Task: estimate the HSE result for the (11-20) surface of Ni3AuSn6 in R-3m (8.5 Å film).
Answer: calculated energy gap 0.00 eV